First-principles data

When a two-dimensional (2D) nanosheet of ordered GaTe<sub>0.5</sub>Se<sub>0.5</sub> (+1% equibiaxial in-plane strain) is calculated with DFT-PBE (remark: doubtful), the ionization potential is 5.73 eV.

We ran DFT-PBE on ScSb3Se3Te3 (Cm) (at 2 GPa) (remark: doubtful) and found that its hole mass (harmonic mean over directions) is 0.217 m_e.